Simulation summary

According to hybrid DFT (HSE06), an N dangling bond (backed by two Si) near the interface of Si$_3$N$_4$ on Si(111) (at a depth of 0.8 Å in amorphous Si$_3$N$_4$ from interface 1) (remark: one site in one model; the glass itself may hold the carrier; this method missed its lab check) has an E(0/-1) − E$_V$, with E$_V$ of Si of 0.21 eV, a trap level depth E$_c$ − E$_t$ for the 0/-1 transition, relative to E$_c$ of silicon of 0.92 eV, a thermodynamic charge-state transition energy (0/-1) measured from the valence band top of amorphous Si$_3$N$_4$ of 1.70 eV and a separation between the amorphous Si$_3$N$_4$ conduction-band edge and the 0/-1 trap level, E$_C$ − E$_t$ of 2.75 eV.
At the TASK level, a regular Si-Si bond near the interface of SiO2 on Si(001) under 1.5% biaxial tension (1.5 Å deep in the Si from interface 1, site with 1 O and 3 Si bonds) (remark: one site in one model; one charge is only metastable; the same calculation in HSE06 missed its lab check) shows an E(+2/0) − E$_V$, with E$_V$ of Si of -1.31 eV.
At the TASK level, a Si dangling bond (backed by three Si, a centre of the Pb family) with added S near the interface of Si$_4$O$_5$N$_2$/Si(001) (depth in Si = 0.9 Å, relative to interface 1) (remark: one site in one model; one charge is only metastable; a lower structure may be missing; the passivant also bonds to other atoms; a nearby site is lower; a lower state of another sort isn't counted; includes a wider rearrangement of the stack; the same calculation in HSE06 missed its lab check) shows an E(+1/0) − E$_V$, with E$_V$ of Si of 1.40 eV.
At the hybrid DFT (HSE06) level, V_N near the Si$_2$N$_2$O/Si(001) interface (d = 0.4 Å into Si from interface 2, 3 bonded Si neighbours) (remark: one site in one model; a metastable level; this method missed its lab check) shows an E(0/-1) − E$_V$, with E$_V$ of Si of 1.04 eV, a trap level depth E$_c$ − E$_t$ for the 0/-1 transition, relative to E$_c$ of silicon of 0.08 eV, a thermodynamic charge-state transition energy (0/-1) measured from the valence band top of amorphous Si$_2$N$_2$O of 2.82 eV and a separation between the amorphous Si$_2$N$_2$O conduction-band edge and the 0/-1 trap level, E$_C$ − E$_t$ of 2.19 eV.
At the TASK level, V_O near the Al$_2$O$_3$/Si(001) interface (within the amorphous Al$_2$O$_3$ layer, 4.3 Å from its boundary with the upper (001) face of Si (interface 1), bonded neighbors of the site: 3 Al) (remark: one site in one model; one charge is only metastable; includes a wider rearrangement of the stack; not converged with the cell's size; a lower structure may be missing; the same calculation in HSE06 missed its lab check) shows an E(+2/0) − E$_V$, with E$_V$ of Si of 1.33 eV.
At the hybrid DFT (HSE06) level, an O vacancy near the interface of Hf$_{0.5}$Zr$_{0.5}$O$_2$/SiO$_2$ on Si(001) (2.8 Å into the amorphous Hf0.5Zr0.5O2 from interface 3, the second interface of SiO2 with Hf0.5Zr0.5O2, at a site bonded to 1 Hf + 3 Zr) (remark: one site in one model; a metastable level; this method missed its lab check) shows an E(+1/0) − E$_V$, with E$_V$ of Si of 0.32 eV, a trap level depth E$_c$ − E$_t$ for the +1/0 transition, relative to E$_c$ of silicon of 0.81 eV, a thermodynamic charge-state transition energy (+1/0) measured from the valence band top of amorphous Hf$_{0.5}$Zr$_{0.5}$O$_2$ of 3.56 eV, a separation between the amorphous Hf$_{0.5}$Zr$_{0.5}$O$_2$ conduction-band edge and the +1/0 trap level, E$_C$ − E$_t$ of 1.75 eV, a thermodynamic charge-state transition energy (+1/0) measured from the valence band top of amorphous SiO$_2$ of 4.18 eV and a separation between the amorphous SiO$_2$ conduction-band edge and the +1/0 trap level, E$_C$ − E$_t$ of 3.30 eV.
According to TASK, interstitial H near the interface of HfO2 on Si(001) (0.6 Å into the Si from interface 1, the upper (001) face of Si against HfO2, bonded to 1 O at charge +1, bonded to 1 Hf + 1 Si at charge -1) (remark: one site in one model; one charge is only metastable; its depth differs with its charge; the same calculation in HSE06 missed its lab check) has an E(+1/0) − E$_V$, with E$_V$ of Si of 1.98 eV and an E(+1/-1) − E$_V$, with E$_V$ of Si of 1.09 eV.
At the HISS level, a Si dangling bond (three Si back bonds) near the interface of La-doped HfO$_2$/SiO$_2$/Si(001) (at a depth of 0.7 Å in Si, measured from interface 4 between its lower (001) face and SiO$_2$) (remark: one site in one model; the same calculation in HSE06 failed its lab check) shows an E(+1/0) − E$_V$, with E$_V$ of Si of 0.24 eV and an E(0/-1) − E$_V$, with E$_V$ of Si of 1.38 eV.